{"formula": "Cr₃MnO₈", "sg": "Cm, monoclinic", "xc": "HSE06 hybrid DFT", "V/N [Å3/atom]": 11}